Calculated properties

Formula; Space group; Case; Method; Remark; Result
InAl5Sb6; C222; neutral aluminum-site vacancy (site 2 of 3), 24-atom supercell; DFT (PBE); doubtful; "total spin magnetic moment of the cell 0.235 μ_B; highest spin magnetic moment among all atomic sites 0.018 μ_B"
Zn3S2Se; Cm; neutral zinc-site vacancy (site 5 of 6), 36-atom supercell; r2SCAN meta-GGA; doubtful: the moment doesn't fit the electron count, so bands are partly filled on this k-mesh; "total spin magnetic moment of the cell 0.729 μ_B; highest spin magnetic moment among all atomic sites 0.083 μ_B"
scheelite-type ZrSiO4; -; neutral silicon-site vacancy, 24-atom supercell; DFT (PBE); -; total spin magnetic moment of the cell 4 μ_B
GaAl5P4Sb2; Cm; magnesium dopant on an aluminum site (site 3 of 5), doped with 20% magnesium; DFT (PBEsol); doubtful; "total spin magnetic moment of the cell 0.167 μ_B; highest spin magnetic moment among all atomic sites 0.053 μ_B"
CrMnO4; P21/m; nitrogen dopant on an oxygen site (next to 2 Cr and 1 Mn), doped with 6.25% nitrogen; DFT (PBEsol); -; "total spin magnetic moment of the cell 19 μ_B; highest spin magnetic moment among all atomic sites 2.762 μ_B"
Li2BiAsO6; R3; tin dopant on an arsenic site, 1 of 4 replaced; DFT (PBE); -; "total spin magnetic moment of the cell 1 μ_B; highest spin magnetic moment among all atomic sites 0.100 μ_B"
ordered W0.5Mo0.5O3; Pm; neutral oxygen-site vacancy (site 6 of 6), 32-atom supercell; r2SCAN+rVV10; doubtful; "total spin magnetic moment of the cell 0.222 μ_B; highest spin magnetic moment among all atomic sites 0.022 μ_B"
GeSi2N4; Pm; neutral germanium-site vacancy (site 2 of 2), 28-atom supercell; DFT (PBE); -; "total spin magnetic moment of the cell 4 μ_B; highest spin magnetic moment among all atomic sites 0.612 μ_B"
Cs2RbI3; I4/mmm; neutral cesium-site vacancy, 30-atom supercell; DFT (PBEsol); -; "total spin magnetic moment of the cell 0.945 μ_B; highest spin magnetic moment among all atomic sites 0.075 μ_B"
In3GaSe2S2; P3m1; tin dopant on an indium site (next to 1 In and 3 S), 1 of 12 replaced; r2SCAN+D3(BJ); doubtful: the moment doesn't fit the electron count, so bands are partly filled on this k-mesh; "total spin magnetic moment of the cell 0.777 μ_B; highest spin magnetic moment among all atomic sites 0.113 μ_B"
hexagonal ZnTe; P63mc; gallium dopant on a zinc site, doped with 5.56% gallium and biaxially strained by +1% in the (0001) plane; DFT (PBE); doubtful; "total spin magnetic moment of the cell 0.248 μ_B; highest spin magnetic moment among all atomic sites 0.044 μ_B"
ScPdSb; Imm2; gold dopant on a palladium site, +0.75% biaxial strain in the (110) plane (indexed on the ordered cell), 1 in 8; DFT (PBEsol); doubtful; "total spin magnetic moment of the cell 0.197 μ_B; highest spin magnetic moment among all atomic sites 0.010 μ_B"
ZrSnS4; P-3m1; neutral sulfur-site vacancy (next to 3 Zr), 24-atom supercell; r2SCAN+rVV10; doubtful: the moment doesn't fit the electron count, so bands are partly filled on this k-mesh; "total spin magnetic moment of the cell 1.125 μ_B; highest spin magnetic moment among all atomic sites 0.131 μ_B"
Ni6GaSi; P4/mmm; cobalt dopant on a nickel site (next to 4 Ga and 8 Ni), 1 of 24 replaced; DFT (PBEsol); -; "total spin magnetic moment of the cell 4.761 μ_B; highest spin magnetic moment among all atomic sites 1.164 μ_B"
MoS2; -; bromine dopant on a sulfur site in a sheet, 1 of 24 replaced; DFT (PBE); doubtful; total spin magnetic moment of the cell 0.929 μ_B
ordered Hf0.8Zr0.2S2; -; arsenic dopant on a sulfur site (site 3 of 3) in a sheet, doped with 10% arsenic; TPSS; doubtful; "total spin magnetic moment of the cell 0.200 μ_B; highest spin magnetic moment among all atomic sites 0.050 μ_B"
MnZnTe2; R3m; neutral tellurium-site vacancy (next to 3 Mn and 1 Zn), 28-atom supercell; DFT-LDA; "not the ground state; doubtful"; total spin magnetic moment of the cell 35 μ_B
Ge5Si; P63mc; phosphorus dopant on a silicon site, 1 of 6 replaced; DFT (PBE); doubtful; "total spin magnetic moment of the cell 0.244 μ_B; highest spin magnetic moment among all atomic sites 0.016 μ_B"
Y2ScGaN4; R-3m; Ca substituting for Y, 25% Ca; DFT (PBEsol); doubtful; "total spin magnetic moment of the cell 0.288 μ_B; highest spin magnetic moment among all atomic sites 0.088 μ_B"
ordered Sc0.5In0.5N; P4/nmm; neutral scandium-site vacancy, 32-atom supercell; mBJ; doubtful; "total spin magnetic moment of the cell 3 μ_B; highest spin magnetic moment among all atomic sites 0.392 μ_B"
MoSeTe; P3m1; neutral selenium-site vacancy (site 1 of 4), 36-atom supercell; rev-vdW-DF2; doubtful; "total spin magnetic moment of the cell 0.130 μ_B; highest spin magnetic moment among all atomic sites 0.036 μ_B"
NaCoCl3; Cmcm; lead dopant on a sodium site, 1 of 6 replaced; DFT (PBEsol); -; "total spin magnetic moment of the cell 17 μ_B; highest spin magnetic moment among all atomic sites 2.394 μ_B"
CsAlO2; Fd-3m; zinc dopant on an aluminum site, 1 of 8 replaced; DFT-LDA; -; "total spin magnetic moment of the cell 0.999 μ_B; highest spin magnetic moment among all atomic sites 0.142 μ_B"
Al6Te2SSe3; -; antimony dopant on a selenium site (site 2 of 2) in a sheet, 1 of 9 replaced; PBE+D3; -; "total spin magnetic moment of the cell 1 μ_B; highest spin magnetic moment among all atomic sites 0.602 μ_B"
InAlO3; R32; cadmium dopant on an aluminum site, doped with 25% cadmium; r2SCAN meta-GGA; -; "total spin magnetic moment of the cell 1 μ_B; highest spin magnetic moment among all atomic sites 0.093 μ_B"
gamma-NaFeO2; -; neutral iron-site vacancy, 32-atom supercell; r2SCAN meta-GGA; -; "total spin magnetic moment of the cell 2 μ_B; highest spin magnetic moment among all atomic sites 3.766 μ_B"
SrSi2; Pnma; neutral strontium-site vacancy (9-fold site), 24-atom supercell; r2SCAN meta-GGA; doubtful: the moment doesn't fit the electron count, so bands are partly filled on this k-mesh; "total spin magnetic moment of the cell 1.104 μ_B; highest spin magnetic moment among all atomic sites 0.070 μ_B"
InGa4AlSb6; P3m1; mercury dopant on a gallium site (site 2 of 4), 1 of 12 replaced; DFT (PBEsol); doubtful; "total spin magnetic moment of the cell 0.001 μ_B; highest spin magnetic moment among all atomic sites 0.000 μ_B"
chalcopyrite LiInTe2; I-42d; neutral In vacancy, 32-atom cell; DFT (PBE); doubtful: the moment doesn't fit the electron count, so bands are partly filled on this k-mesh; "total spin magnetic moment of the cell 0.760 μ_B; highest spin magnetic moment among all atomic sites 0.091 μ_B"
rhombohedral LaOF; R-3m; neutral Cu interstitial, 24-atom cell; WC; -; "total spin magnetic moment of the cell 1 μ_B; highest spin magnetic moment among all atomic sites 0.339 μ_B"
HgZn3S2Se2; Amm2; antimony dopant on a sulfur site (next to 4 Zn), doped with 12.5% antimony; DFT-LDA; doubtful: a missing or small moment may come from starting with too little spin, or none; "total spin magnetic moment of the cell 0.000 μ_B; highest spin magnetic moment among all atomic sites 0.000 μ_B"
α-NaAsF6; -; molybdenum dopant on an arsenic site, 1 of 4 replaced; DFT (PBEsol); -; "total spin magnetic moment of the cell 1 μ_B; highest spin magnetic moment among all atomic sites 0.812 μ_B"